DFT results

Bi2SbGaTe6 [Cm], sheet, 1 layer / rev-vdW-DF2 / mean nearest-neighbour (NN) spacing 2.928 Å / geometric thickness (center to center of the outermost atoms) 7.662 Å / cell parameter a 4.242 Å / lattice parameter b 7.431 Å
SnGeSeTe [Pm], atomically thin sheet, 1-layer slab / HSE06@PBE / computed energy band gap 0.93 eV
ZnTlGaO4 [R3m] / HSE06 hybrid DFT / computed largest energy gap near the Fermi level 1.934 eV / computed energy of the lowest unoccupied state relative to the highest occupied state 1.934 eV
ZnTe, Sb<sub>Te</sub>, 1 out of 16 / r2SCAN meta-GGA (remark: doubtful: it includes the strain energy of another functional's geometry) / substitution energy 1.65 eV
TiVGe<sub>4</sub> [F222], Va<sub>Ti</sub> (q = 0), 36-atom supercell / r2SCAN+SOC / density of states within about 0.4 eV of the Fermi energy 0.427 states/eV per atom
YNbO<sub>4</sub> [P2/c], (001) face, d<sub>slab</sub> = 7.9 Å / DFT (PBEsol) / mean nearest-neighbour (NN) spacing 1.924 Å / distance between the top and bottom atomic planes of the slab 7.188 Å / shortest interatomic distance d<sub>min</sub> 1.817 Å
Zn<sub>3</sub>STe<sub>2</sub> [C222] / HSE06@PBE / computed energy band gap 1.99 eV
2H-AlP, (10-10) face, d<sub>slab</sub> = 16.6 Å / HSE06@PBE / computed energy band gap 2.56 eV [expt.: bulk AlP (zincblende, F-43m): band gap 2.52 eV (300 K, indirect)]
SiC<sub>3</sub> [R3m], -0.75% biaxial strain in the (0001) plane ({111} of the parent cubic lattice) / DFT (PBEsol) / cell parameter a 2.799 Å / cell length c 14.07 Å
Ag<sub>2</sub>CuAl<sub>2</sub> [Immm], (001) face, d<sub>slab</sub> = 20.4 Å / PW91 / computed energy band gap 0.00 eV
ThCo<sub>2</sub>As<sub>2</sub> [P4/nmm] / DFT (PBEsol) / computed energy band gap 0.00 eV
SiGe<sub>3</sub>N<sub>4</sub>O<sub>2</sub> [P1] / DFT (PBE) / E<sub>form</sub> -0.78 eV/atom
GaAlAs<sub>2</sub> [Pmn2<sub>1</sub>], Si<sub>Al</sub>, 1 out of 8 / DFT (PBE) / cell parameter a 4.064 Å / lattice parameter b 7.032 Å / cell length c 6.669 Å / average nearest-neighbor distance at the 4-coordinate dopant site 2.436 Å / ΔV/V (per-atom volumes) 0.173 %
Lu<sub>4</sub>S<sub>5</sub>O [C2], As<sub>S</sub> (site 3 of 3), 20% As doping / PBE0 / computed energy of the lowest unoccupied state relative to the highest occupied state 1.601 eV / total spin magnetic moment of the cell 1 μ_B / largest local magnetic moment (spin contribution) 0.404 μ_B
Hf<sub>3</sub>Ge<sub>2</sub> [P4/mbm], Ti<sub>Hf</sub> (4-fold site), 1 out of 18 / DFT (PBEsol) / substitution energy 0.17 eV
CoAl [P213], neutral Al-on-Co antisite, 32-atom cell, Al-rich / r2SCAN meta-GGA (remark: doubtful: it includes the strain energy of another functional's geometry) / ΔE<sub>f</sub> -1.23 eV